Calculated properties

Q: What does RPBE//r2SCAN+rVV10 give for the etch step SF4(g) → F (on 2 Sr) + F (on 3 Sr and 1 Ti) + SF2 (on 2 O and 2 Sr), with the surface's Ti-O, Sr-O and Sr-O parted (SF4 breaking its S-F bond) on SrTiO3(001) (tetragonal phase, SrO termination, no adsorbates) (A = 1.21 nm² per surface cell) (remark: not checked against measurements; the path starts from an adduct; the saddle covers only a later part of the step; the saddle covers only part of the step)?
A: The reverse activation energy is 2.01 eV.

Task: estimate the DFT (r2SCAN) result for a Zn atom (bonded to 4 O at 1.89 to 2.08 Å) in amorphous In-Zn oxide (In:Zn = 1:1) (defect-free, quenched sample 5) (remark: such values missed their lab check; a learned potential made the glass).
Answer: ⁶⁷Zn quadrupole coupling C_Q (eQV_zz/h) -27.0 MHz and electric-field-gradient (EFG) asymmetry η 0.52

Task: estimate the r2SCAN on HSE06 geometries result for a Ga dopant on a Ti site adjacent to a Ga dopant on a Ti site in rutile TiO2 [P42/mnm] (charge -1, spin 1/2, about C2 symmetry, nucleus: O with 2 Ga at 2.04 Å and 1 Ti at 2.16 Å, with the most spin) (remark: this charge is never the stable one).
Answer: C_Q(¹⁷O) -11.6 MHz and local spin population from Voronoi analysis 0.796 electrons

Task: estimate the harmonic transition-state theory on r2SCAN+rVV10//rev-vdW-DF2 result for the decomposition of Ni(PF3)4* to Ni(PF3)3* + PF3* on CH3CH(CH2)CH3-covered Al/Ni-terminated NiAl(110) at 1.8 CH3CH(CH2)CH3/nm² (lateral cell area: 1.64 nm²) (remark: the same calculation in rev-vdW-DF2 missed its lab check on clean surfaces' barriers; only an estimate, as no saddle converged; may be too fast, as any rise to the separated fragments isn't counted).
Answer: log10 of the forward rate constant in s⁻¹ at 200 °C -3.2, log10 of the forward rate constant in s⁻¹ at 300 °C -0.3, log10 of the forward rate constant in s⁻¹ at 400 °C 1.7 and base-10 logarithm of the reaction probability per incident gas molecule at 300 °C, if not blocked by the layer -11.5